Calculated properties

Formula	Space group	Method	Resistivity at 300 K [μΩ cm]
cubic CuZnGe	F$\bar{4}$3m	r²SCAN	8.0